DFT results

According to LDA, a freestanding sheet of Pt₂SeTe has a DOS within ~0.2 eV of EF of 0.585 states/eV per atom.

At the PBEsol level, trigonal WMoN₂ [P3̄m1, No. 164] shows a frequency of the lowest Γ-point optical mode (negative values denote imaginary frequencies) of 141.2 cm-1.

According to B3LYP, orthorhombic ScAlPAs [Pmn2₁, No. 31] (fixed InAlPAs cell) has a theoretical bandgap energy of 2.70 eV.

According to PET-OMat-S (machine-learned potential), trigonal HfTaNb₄N₆ [P3m1, No. 156] has a single-crystal elastic constant C44 of 163.6 GPa.

At the PBE level, monoclinic MnFe₃ [C2/m, No. 12] shows a ΔEf of 0.19 eV/atom.

At the PET-MAD-S 1.6 (machine-learned potential) level, orthorhombic ZrVSiGe [Pmm2, No. 25] shows a volume of 16.3 Å3/atom.

At the SevenNet-0 (machine-learned potential) level, dwornikite (H₂NiSO₅) (uniaxially strained by +2% along [001]) shows a strain energy per atom of 0.907 meV atom⁻¹ and a longitudinal stress in uniaxial tension (+) or compression (−) of 1.473 GPa.

According to PBE, cubic PbNbO₃ [Pm3̄m, No. 221] (biaxially strained by -2.4% in the (001) plane) has a DOS within ~0.2 eV of EF of 0.364 states/eV per atom.

According to PET-OMAD-S (machine-learned potential), orthorhombic Ta₃NbS₈ [Imm2, No. 44] (remark: doubtful: it includes the strain energy of another functional's geometry) has a ΔEf of -1.13 eV/atom.

According to LDA, trigonal TiSi₂C₃ [P3m1, No. 156] (under 10 GPa) has a DOS within ~0.2 eV of EF of 0.328 states/eV per atom.

According to PBEsol, a freestanding sheet of TaWS₄ has an a-axis lattice constant of 3.231 Å, a unit-cell parameter b of 5.613 Å, a mean nearest-neighbour distance of 2.415 Å and a distance between the outermost atomic planes of 3.123 Å.

According to MACE-MPA-0 (machine-learned potential), cubic Y₄Bi₃Sb [Pm3̄m, No. 221] (+3% shear, axes [110] and [001]) (remark: without LO-TO splitting) has a highest Γ-point phonon frequency of 149 cm-1.